Simulation summary

Crystal & Space group & Case & expt. & Theory & Remark & Result \\
\hline
MoTiSiC$_3$ & P3m1 & - & - & r²SCAN & doubtful: the cell is unstable against strain in DFT & bulk modulus B 205 GPa \\
Ru$_5$CoPd$_3$Pt & Pmm2 & - & - & GGA-PBEsol & - & formation enthalpy 0.22 eV atom⁻¹ \\
AgGaSnSe$_4$ & Imma & - & - & HSE06 & - & V/N 24.4 A^3/atom \\
ScCoBC & Pmc2$_1$ & - & - & AM05 & doubtful: it includes the strain energy of another functional's geometry & energy relative to the Pmm2 ordering -35.96 meV atom⁻¹ \\
FrCsPtH2 & P4/nmm & - & - & PET-MAD-S 1.6+D3(BJ) (machine-learned potential) & - & formation enthalpy -0.36 eV atom⁻¹ \\
ZrMn$_6$AlIn$_3$Sn$_2$ & P$\bar{6}$m2 & opposite spins on successive (10$\bar{1}$1) layers & - & r²SCAN & doubtful: it includes the strain energy of another functional's geometry & energy relative to the FM-initialized state 14.66 meV per Mn atom \\
Ti$_4$Co & Ibam & - & - & r²SCAN & - & V/N 15.9 A^3/atom \\
ordered BaSe$_{0.8}$Te$_{0.2}$ & I4/m & - & - & r²SCAN & doubtful: two programs disagree under PBEsol & calculated VBM–CBM gap 2.25 eV \\
KNdO2 & R-3m & - & - & GGA-PBEsol & - & near-Fermi-level density of states (DOS, window half-width ≈ 0.2 eV) 1.112 states/eV per atom; avg. Fermi velocity v$_F$ 0.876 10⁵ m/s; spin polarisation in the vicinity of the Fermi level 100 %; maximum atom-resolved spin moment 2.840 Bohr magnetons \\
CaSnTe$_2$ & P4/mmm & - & - & r²SCAN & - & hole effective mass (harmonic mean over directions) 0.049 m₀; modulus of rigidity (Hill average) 25.23 GPa; Young's modulus (Voigt–Reuss–Hill average) 63.02 GPa; C11 77.91 GPa; C12 39.88 GPa; C13 10.62 GPa \\
Co$_4$PtPd$_3$ & R3m & - & - & MACE-MPA-0 (machine-learned potential) & - & V/N 13.5 A^3/atom \\
ScOI & C2/m & (100)-plane biaxial strain: -3% & - & r²SCAN+D3(BJ) & - & V/N 21.3 A^3/atom \\
chalcopyrite CdSiAs$_2$ & - & (100)-plane biaxial strain: -1.5% & - & vdW-DF2 & - & hole effective mass (harmonic mean over directions) 0.096 m₀ \\
TaC & P6$_3$/mmc & NiAs-type starting geometry & TaC (B1, Fm-3m): shear modulus = 220 GPa (300 K); TaC (Fm-3m): Young's modulus = 560 GPa, Poisson's ratio = 0.24 (298 K) & PET-MAD-S 1.6 (machine-learned potential) & - & modulus of rigidity (Hill average) 186.5 GPa; Young's modulus (Voigt–Reuss–Hill average) 446.0 GPa; total energy with respect to the NaCl-type structure 362.4 meV atom⁻¹; Poisson's ratio from the Hill-averaged bulk and shear moduli 0.196; aggregate compressional wave velocity V$_P$ 6.010 km/s; aggregate shear-wave velocity V$_S$ 3.696 km/s \\
MoPdSi & Pnma & - & - & GGA-PBEsol & - & lowest zone-centre optic mode frequency (negative when imaginary) 92.97 1/cm \\
Ba2RhZnSe6 & Fm-3m & - & - & HSE06 & doubtful & near-Fermi-level density of states (DOS, window half-width ≈ 0.2 eV) 0.397 states/eV per atom \\
AuCd2GaS4 & I-42m & - & - & GGA-PBEsol & - & calculated E$_g$^dir 0.293 eV \\
InGeSb & R3m & - & - & HSE06 & - & calculated VBM–CBM gap 0.00 eV \\
Lu$_2$Rh$_5$B$_4$ & Fmmm & - & - & HSE06 & - & calculated VBM–CBM gap 0.00 eV \\
Ti5WPt4 & P4/mmm & - & - & MACE-MPA-0 (machine-learned potential) & - & modulus of rigidity (Hill average) 50.18 GPa; Young's modulus (Voigt–Reuss–Hill average) 137.7 GPa; C11 224.8 GPa; C12 182.9 GPa; C13 138.8 GPa; C33 249.0 GPa \\
antiperovskite Sr$_3$SnO & Pm$\bar{3}$m & (001)-plane biaxial strain: -1% & - & EV93 & - & reflectance at 589 nm 35.40 %; index of refraction at 589 nm 3.221; k at 589 nm 1.458; index of refraction at 193 nm 0.865; k at 193 nm 1.395 \\
ScAsO$_4$ & P2$_1$/c & - & - & GGA-PBEsol & - & bulk modulus B 197 GPa \\
Kr & Fm$\bar{3}$m & at 8 GPa & - & SevenNet-l3i5+D3(BJ) (machine-learned potential) & - & V/N 33.2 A^3/atom \\
C5H3Cl2HgI2P & C2/c & - & - & LDA & - & V/N 19.0 A^3/atom \\